First-principles data

Crystal & Space group & Theory & Polycrystalline transverse sound velocity [km s⁻¹] & Debye temperature from elastic constants [K] \\
\hline
AgCuCdGeSeS₃ & No. 1 & PBEsol & 2.065 & 248.8 \\